* zinc monoxide (P63mc, no. 186), wurtzite structure, in biaxial tension in (0001), equal strains in the plane, free along its normal: r²SCAN d(Zn–O) of the most stretched bond at biaxial strain ε = 6% 2.020 Å, d(Zn–O) of the most stretched bond at biaxial strain ε = 6.5% 2.021 Å, d(Zn–O) of the most stretched bond at biaxial strain ε = 7% 2.002 Å, d(Zn–O) of the most stretched bond at biaxial strain ε = 8% 2.020 Å